Formula; Symmetry; Functional; Result
Mg14ZnSb; Amm2; DFT-r2SCAN; "mean Bader basin volume V_Bader of Mg 15.3 Å³; mean Bader basin volume V_Bader of Zn 44.8 Å³; mean Bader basin volume V_Bader of Sb 47.5 Å³"
calcium copper ruthenate (CaCu₃Ru₄O₁₂); Im-3; DFT-r2SCAN; "mean Bader basin volume V_Bader of Ca 11.0 Å³; mean Bader basin volume V_Bader of Cu 9.3 Å³; mean Bader basin volume V_Bader of Ru 10.6 Å³; mean Bader basin volume V_Bader of O 10.2 Å³"
PbAs₄Te₇; P-3m1; r2SCAN+rVV10; "mean Bader basin volume V_Bader of Pb 26.6 Å³; mean Bader basin volume V_Bader of As 20.8 Å³; mean Bader basin volume V_Bader of Te 34.1 Å³"
Rb₂OHI; P2₁/m; r2SCAN+rVV10; "mean Bader basin volume V_Bader of Rb 29.1 Å³; mean Bader basin volume V_Bader of O 21.4 Å³; mean Bader basin volume V_Bader of H 4.2 Å³; mean Bader basin volume V_Bader of I 59.2 Å³"
ZnCrY₂C; P4/mmm; DFT-r2SCAN; "mean Bader basin volume V_Bader of Y 16.4 Å³; mean Bader basin volume V_Bader of Cr 18.5 Å³; mean Bader basin volume V_Bader of Zn 29.6 Å³; mean Bader basin volume V_Bader of C 16.0 Å³"
ordered Cs₀.₅Rb₀.₅CuF₄; I-4; DFT-r2SCAN; "mean Bader basin volume V_Bader of Cs 33.7 Å³; mean Bader basin volume V_Bader of Rb 25.4 Å³; mean Bader basin volume V_Bader of Cu 9.9 Å³; mean Bader basin volume V_Bader of F 14.8 Å³"
CoMg₃Y₄; P4/mmm; DFT-r2SCAN; "mean Bader basin volume V_Bader of Y 21.9 Å³; mean Bader basin volume V_Bader of Mg 29.5 Å³; mean Bader basin volume V_Bader of Co 29.6 Å³"
C₁₂H₁₂AlCl₂N; P2₁; r2SCAN+rVV10; "mean Bader basin volume V_Bader of N 9.7 Å³; mean Bader basin volume V_Bader of H 6.6 Å³; mean Bader basin volume V_Bader of Al 4.8 Å³; mean Bader basin volume V_Bader of C 11.2 Å³; mean Bader basin volume V_Bader of Cl 36.6 Å³"
C₅H₇Cl₄N₂Sb; P2₁/c; r2SCAN+rVV10; "mean Bader basin volume V_Bader of Sb 21.5 Å³; mean Bader basin volume V_Bader of C 10.2 Å³; mean Bader basin volume V_Bader of N 15.2 Å³; mean Bader basin volume V_Bader of H 4.8 Å³; mean Bader basin volume V_Bader of Cl 31.8 Å³"
CsK2RuCl8; P2/m; r2SCAN+rVV10; "mean Bader basin volume V_Bader of Cs 37.1 Å³; mean Bader basin volume V_Bader of K 19.5 Å³; mean Bader basin volume V_Bader of Ru 12.5 Å³; mean Bader basin volume V_Bader of Cl 29.0 Å³"
Ru₂Mg₃; P4₁32; DFT-r2SCAN; "mean Bader basin volume V_Bader of Mg 6.6 Å³; mean Bader basin volume V_Bader of Ru 31.4 Å³"
magnesium selenide (MgSe); P6₃/m; r2SCAN+rVV10; "mean Bader basin volume V_Bader of Mg 6.9 Å³; mean Bader basin volume V_Bader of Se 48.8 Å³"